First-principles data

Q: What does HSE06 on r²SCAN geometries give for a Ga atom (bonded to 4 O; 3.65 Å from the defect) at interstitial H (charge +1; as a hydroxyl; nearest metals Ga at 2.4 Å, Ga at 2.5 Å, Ga at 2.6 Å, Ga at 3.0 Å and Ga at 3.4 Å) in amorphous In-Ga-O with In:Ga = 1:5 (remark: such values missed their lab check; a learned potential made the glass; the sign means little, as η is near 1)?
A: The ⁷¹Ga quadrupole coupling constant (C_Q) is -11.1 MHz.

Q: What does HSE06 on r²SCAN geometries give for an O atom (bonded to 2 In, 1 Ga and 1 Zn at 1.88 to 2.25 Å) in amorphous In-Ga-Zn oxide (In:Ga:Zn = 5:1:6) (defect-free, quenched sample 6) (remark: such values missed their lab check; a learned potential made the glass; the sign means little, as η is near 1)?
A: The oxygen-17 quadrupolar coupling C_Q is 1.85 MHz.

Q: What does r²SCAN+rVV10 give for a surface Ag atom (bonded to 9 Ag, and to Cl and Mo of the adsorbate; level with the adsorbate-free surface's top heavy atom) beside the adsorbed product of the step MoCl5 → MoCl4* + Cl* on bare Ag(111) (coverage 0.87 per nm²) (remark: may be in another magnetic state; the product may have lower forms)?
A: The shortest Ag-Ag bond distance is 2.85 Å, the max. Ag-Ag bond distance is 2.92 Å, the bond length between surface Ag and adsorbate Cl is 2.66 Å and the bond length between surface Ag and adsorbate Mo is 3.28 Å.

Q: What does B3LYP-D4/C-PCM give for the aqueous cleavage of the Si-Si bond of SiH2(OH)-SiH3 (a cluster model of silicon) by acid hydrolysis with H3O⁺ (3 further explicit waters, etchant at 1 mol/L, direct path with no adduct) (remark: this method missed its lab check; probably too high, as the hydronium must stay beside the bond)?
A: The ΔG at 25 °C from the lower to the upper of the two points defining the ωB97M-V barrier is 161.7 kJ mol⁻¹.

Q: What does HSE06 + one-dimensional multiphonon theory give for P on N's site next to a vacancy of N in wurtzite GaN (P63mc) (net spin 0 μB at charge +3 and 1 μB at charge +2) (remark: one charge is never the lowest (negative U); the repulsion is overstated; such values missed their lab check badly, and real capture can be far faster)?
A: The direct nonradiative multiphonon hole capture cross section at T = 300 K, initial charge state +2 is 3.9e-20 cm², the direct nonradiative multiphonon hole capture cross section at T = 150 K, initial charge state +2 is 1.4e-21 cm², the direct nonradiative multiphonon hole capture cross section at T = 450 K, initial charge state +2 is 1.7e-19 cm², the hole capture coefficient Cp at 300 K by direct multiphonon capture, initial charge state +2 is 3.9e-13 cm³/s and the Ea(σp) near 300 K, q = +2 before capture is 0.10 eV.

Task: estimate the DD-r²SCAN result for a defect pair of interstitial cobalt and a substitutional zinc atom in Si (net spin moment: 1 μB for charge 0, 2 μB for charge -1) (remark: the spin is unsure).
Answer: total mass-weighted distortion ΔQ (0/-1) 1.46 amu^½ Å and maximum atomic displacement between charge states 0 and -1 0.10 Å

Task: estimate the DFT-r2SCAN result for anatase TiO2:Ta (I41/amd) with Ta_Ti on 3.12% of Ti sites, 9.1×10²⁰ cm⁻³ (neutral dopants in a periodic supercell, undoped r2SCAN lattice parameters, without SOC) (remark: the same calculation in HSE06 missed its lab check).
Answer: calculated host band gap change from the same number of free electrons alone (jellium countercharge, no dopant atoms) 0.042 eV, conductivity effective mass of the undoped host with an equal electron concentration in jellium 0.880 m0 and Drude plasma frequency of the pristine host with the same electron concentration and a uniform compensating background 1.20 eV

Q: What does rev-vdW-DF2 give for a MoF5 adsorbate on Si-terminated Mo3Si(110) bearing 17.7 Mo atoms nm⁻² (periodic surface cell of 1.35 square nanometres) (remark: an adsorbed state may be short-lived; it may split as it lands)?
A: The net Bader charge of the adsorbate is -1.82 e, the work function change upon adsorption, ΔΦ is 0.95 eV and the top harmonic vibrational frequency of the adsorbed species is 596 1/cm.

Q: What does optB88-vdW//rev-vdW-DF2 give for the W(CH3)6* → W(CH3)5* + CH3* step on Si-terminated tetragonal-phase WSi2(112) at an I pre-coverage of 4.8 nm⁻² (periodic surface cell of 1.24 square nanometres) (remark: the same calculation in rev-vdW-DF2 missed its lab check on clean surfaces' barriers; the barrier may be too high, as the path starts above the reactants' lowest state; the surface itself rearranges; the layer rearranges into a higher form than its reference, and a lower one may exist; the path may rise further; only an estimate, as no saddle converged)?
A: The energy barrier for the surface reaction from the adsorbed initial state is 0.74 eV and the transition-state energy referenced to the vapor-phase reactant is 0.22 eV.

Q: What does binary-encounter-Bethe (BEB) theory on Hartree-Fock orbitals with an ωB97M-V threshold give for gaseous Si(CF3) (name: (trifluoromethyl)silicon) (remark: this method missed its lab check)?
A: The maximum of the total ionization cross section σ_ion(E) for electron collisions is 7.38 Å².

Task: estimate the rev-vdW-DF2 result for the band of the antisymmetric Mo-O stretch of O bonded to Hf and Mo (mixed with the bend of OH bonded to two Hf; the lower in wavenumber of 2 such; one mode per cell) at the reacting site after the step O-H* + O-MoO2Cl* → (O)2MoO2* + HCl (earlier: MoO2Cl2 binds at O-H and loses Cl as HCl) on hydroxylated (-111) surface of monoclinic HfO2 with 2.3 terminal OH/nm² and 2.3 bridging OH/nm² (slab model with a cell area of 1.3 nm²) (remark: such values missed their lab check in r2SCAN+rVV10; other bonds also changed, which the equation doesn't show; the product may have lower forms).
Answer: harmonic wavenumber 700 1/cm

Q: What does DFT-r2SCAN give for a manganese substitutional on aluminum in AlN (net spin moment: 3 μB for charge +1, 4 μB for charge 0) (remark: such energies were too low in their lab check)?
A: The vertical transition energy for radiative electron capture, initial charge state +1 is 2.91 eV, the vertical photoionisation energy for electron release from charge state 0 is 4.39 eV, the Eem for hole capture at q = 0 (vertical, if radiative) is 0.52 eV and the vertical hole photoionization energy of the defect in charge state +1 is 2.00 eV.

Q: What does PBE0-D3(BJ)//ωB97X-D3(BJ) give for the gas-phase dissociation Si(OMe)3(Me-amd) → Si(OMe)2(Me-amd) + OCH3 (Me-amd: N,N'-dimethylacetamidinato) (remark: not checked against measurements)?
A: The BDE(0 K) is 4.41 eV.

Q: What does DFT-r2SCAN give for indium-doped HfO2 in the polar Pca2_1 phase, In on 6.25% of cation sites with compensating V_O on 1.56% of O sites ((001) layer under equibiaxial strain of +2%, one Hf30In2O63 special quasi-random cell, domain-wall-free polarization reversal through the tetragonal phase) (remark: not checked against measurements; the tetragonal structure is no minimum here, so the path may pass by others)?
A: The ΔEsw (switching barrier) is 49.1 meV per formula unit, the end-point energy difference of the switching path (final minus initial) at fixed dopant arrangement is 0.5 meV per formula unit and the spontaneous polarization Ps (half the switched charge along c) is 40.8 μC/cm2.

Q: What does HSE06 on r²SCAN geometries give for an O atom (bonded to 4 Zn; 3.56 Å from the defect) at interstitial H (charge -1; as a hydroxyl; nearest metals Zn at 2.2 Å, Zn at 2.4 Å, Zn at 2.5 Å, Zn at 2.5 Å and Zn at 2.6 Å) in amorphous In-Zn oxide (In:Zn = 1:3) (remark: such values missed their lab check; a learned potential made the glass; it may ionize in a larger cell; metals trap two of the electrons, and in HSE06 such forms are almost never as stable as charge +1)?
A: The oxygen-17 quadrupolar coupling C_Q is 3.58 MHz.

Q: What does DFT-r2SCAN give for an O atom (bonded to 1 In, 1 Ga and 2 Zn; 3.91 Å from the defect) at an O vacancy holding one H (charge -1; as H on metal; the missing O was bonded to 2 In and 1 Ga; nearest metals In at 2.0 Å, Ga at 2.2 Å, In at 2.3 Å, In at 3.4 Å and Ga at 3.6 Å) in amorphous 3:1:1 indium-gallium-zinc oxide (remark: not checked against measurements; a learned potential made the glass; metals trap two of the electrons, and in HSE06 such forms are almost never as stable as charge +1; without the cell's charged background, about 0.2 eV higher per unit of positive charge; with the core hole its sign may differ)?
A: The O 1s XPS binding energy shift (initial-state approximation) referenced to the mean of all O sites in the defect-free film is 0.28 eV and the initial-state oxygen 1s core-electron binding energy minus that of the same atom without the defect is 0.07 eV.